Simulation summary

compound  case  theory  remark  ν̃_harm of the band's lowest-wavenumber component [cm^-1]  position of the band's highest-lying mode in the harmonic approximation [cm^-1]
α-cristobalite SiO2(101) with 4.9 single silanols per nm²  band of the Si-O stretch of OH bonded to Si (mixed with the motion of the slab's own bonds; bend of OH bonded to Si; the higher in wavenumber of 2 such; 6 modes per cell) at the reacting site after the step Zr-O-H* + HfCl4 → Zr-O-HfCl3* + HCl (earlier: ZrCl4 binds at O-H and loses Cl as HCl, then H2O replaces the grafted group's Cl with OH, releasing HCl (three times)), 1.6 nm² cell  r2SCAN+rVV10  such values missed their lab check in r2SCAN+rVV10; the product may have lower forms  953  998